Simulation summary

SnV5(100) surface (Cmmm), 6.5 Å thick
functional: r²SCAN
density of states within about 0.2 eV of the Fermi energy: 1.241 states/eV per atom

BaSr8Ca4 (I4/m), (100) surface, 22.1 Å film
functional: HSE03
density of states within about 0.2 eV of the Fermi energy: 1.181 states/eV per atom

Fe6V7(10-11) surface (R-3m), 11.9 Å thick
functional: PBEsol
remark: doubtful
density of states within about 0.2 eV of the Fermi energy: 1.402 states/eV per atom
spin polarization P close to the Fermi level: -3.90 %
maximum site-projected spin moment: 2.530 μB

ordered W0.5Mo0.5GeSi (P4/mmm)
functional: HSE12s+SOC
density of states within about 0.2 eV of the Fermi energy: 0.060 states/eV per atom

GaLaPd2(10-10) surface (R-3m), 7.6 Å thick
functional: HISS
density of states within about 0.2 eV of the Fermi energy: 0.514 states/eV per atom

AgGaMgPt (F-43m)
functional: r²SCAN
density of states within about 0.2 eV of the Fermi energy: 0.287 states/eV per atom
average band velocity magnitude at EF: 11.41 10⁵ m/s

C3Si2Ta(11-20) surface (P3m1), 4.2 Å thick
functional: r²SCAN
remark: doubtful
density of states within about 0.2 eV of the Fermi energy: 0.372 states/eV per atom

CaNbRh2, film with its surfaces parallel to the (110) planes, thickness ≈ 9 Å, indices referred to the ordered cell
functional: HISS
density of states within about 0.2 eV of the Fermi energy: 0.540 states/eV per atom